GaInMg5Ca [#15] was studied in rMS-RPBEl, where its enthalpy of formation equals -0.17 eV per atom.
A neutral tin-on-sulfur antisite defect (site 5 of 9) in ordered Sn0.8Ge0.2S0.9Se0.1 [#1] (40 atoms per supercell) was studied in PBEsol, where its calculated energy of the lowest unoccupied state relative to the highest occupied state equals 0.000 eV.
Within r2SCAN+D3(BJ)-ATM, titanium-site hafnium in Al2VTi [#123] (substitution level 1/9) is found to have a density of states within about 0.4 eV of the Fermi energy of 0.683 states/eV per atom.
Selenium-site iodine in SnCu2MgSe4 [#111] (substitution level 1/16) was studied in HSE06 (remark: doubtful: the average over energy may be far from the value at the Fermi level itself, and can even change the other way), where its density of states within about 0.4 eV of the Fermi energy equals 0.085 states/eV per atom.